First-principles data

compound	system	functional	remark	tungsten 4f7/2 electron binding energy below the Fermi level after calibration against a single experimental peak [eV]	W 4f7/2 CLS relative to the substrate component [eV]
clean W(110) surface	surface W atom (bonded to 10 W, and to 2 C of the adsorbate; level with the adsorbate-free surface's top heavy atom; one of 2 alike) beside intact adsorbed pyrrole, areal coverage of 0.88 per square nanometer	PBEsol ΔSCF on r2SCAN+rVV10 geometries	its lab check passed, but had no case like this	31.02	-0.37